Simulation summary

| Crystal | Space group | System | Method | Remark | Result | expt. |
|---|---|---|---|---|---|---|
| In6PAs5 | Cm | neutral As vacancy (site 5 of 5), 36-atom cell, from the pure elements | r²SCAN | - | formation enthalpy 2.9 eV | - |
| Bi2Te3 | R-3m | freestanding sheet, 3 layers | HSE06@PBE | - | electron affinity 4.3 eV | Bi2Te3 (R-3m): electron affinity 5.2 eV |
| Al3As2Sb | Imm2 | - | mBJ | - | theoretical widest gap in the density of states around E_F 1.684 eV; theoretical energy of the lowest unoccupied state relative to the highest occupied state 1.684 eV | - |
| Pt2SSe2Te | P3m1 | neutral Pt vacancy (next to 6 Se), 24-atom cell | r²SCAN+D3(BJ) | - | mean radial shift ⟨Δr⟩ of the defect's first neighbours (negative if inward) -0.005 Å; displacement d_max of the most displaced host atom 0.451 Å | - |
| Sb2SeTe2 | - | freestanding sheet | HSE06 | doubtful | E_vac − E_VBM 5.4 eV | - |
| ordered InSb0.5As0.5 | Cm | - | PET-MAD-S 1.6 (machine-learned potential) | - | volume per atom 32 Å^3/atom | - |
| Li16N8Nb2O | R-3 | neutral interstitial F, 27-atom cell | GGA-PBE | - | displacement d_max of the most displaced host atom 0.173 Å | - |
| V3Bi2 | R-3m | - | MS2 | doubtful: it includes the strain energy of another functional's geometry | E_form 0.0 eV atom⁻¹ | - |
| ordered W0.5Mo1.5N | Imm2 | - | PET-MAD-S 1.6 (machine-learned potential) | - | E_form -0.3 eV atom⁻¹ | - |
| Au3AgIn | P3m1 | neutral In vacancy, 30-atom cell, from the pure elements | SevenNet-l3i5 (machine-learned potential) | - | formation enthalpy 1.4 eV | - |
| ZrSn3Se8 | P-3m1 | P substituting for Se (next to 3 Sn), 1 in 24 | PET-OMAD-S+D3(BJ) (machine-learned potential) | - | energy of substitution 1.5 eV | - |
| Bi3S6Sb | Cm | - | LDA | doubtful: it includes the strain energy of another functional's geometry | E_form -0.4 eV atom⁻¹ | - |
| ordered CdSe0.5Te0.5 | P3m1 | - | SevenNet-0 (machine-learned potential) | - | volume per atom 33 Å^3/atom | - |
| GeNiPdSi | Pmn2_1 | (100) face, 5.2 Å film | SevenNet-0 (machine-learned potential) | - | surface energy σ 0.9 J m-2 | - |
| ZrSnSe4 | C2/m | sheet, 2 layers | r²SCAN+rVV10 | - | density of states N(E) averaged over approximately E_F ± 0.2 eV 0.176 states/eV per atom | - |
| TiNbCu2 | P2/m | (100) surface, 9.6 Å film | r²SCAN | doubtful: it includes the strain energy of another functional's geometry | surface energy σ 2.2 J m-2 | - |